We ran r2SCAN on AlN (wurtzite, P6_3mc) (coherently strained (0001) film, -3% biaxial, one polarization domain) (remark: not checked against measurements) and found that its piezoelectric charge constant d33,f of a clamped film, perpendicular to the film plane is 2.08 pm/V. We ran HSE06 on r2SCAN geometries on c-Si (Fd-3m) at a substitutional Sb doping level of 3.9×10²⁰ cm⁻³ (atomic fraction 0.781%) (periodically repeated neutral dopants, lattice constants fixed at the undoped r2SCAN values, no SOC) (remark: not checked against measurements) and found that its folding-corrected band slope dE/dk at the Fermi surface relative to the undoped band's is 1, its spectral weight of the unfolded band at the Fermi surface is 97 %, its Sb contribution to the band at the Fermi level is 3.3 % and its site-projected band weight at the Fermi surface (replaced atom, before doping) is 0.8 %.